Compound	Symmetry	Functional	Remark	Bulk over shear modulus	Longitudinal sound speed [km/s]	Transverse sound speed [km/s]	Mean sound speed [km/s]	Debye temperature [K]	Minimum lattice thermal conductivity [W/(m K)]
orthorhombic platinum vanadium sulfide (Pt$_{3}$V$_{2}$S$_{8}$)	No. 55	DFT-r2SCAN	-	1.60	3.36	1.96	2.18	242	0.56
orthorhombic intermetallic Sc$_{2}$AgZn$_{3}$	No. 69	DFT-r2SCAN	metallic, and in good metals electrons carry most of the heat	1.81	4.93	2.78	3.09	354	0.86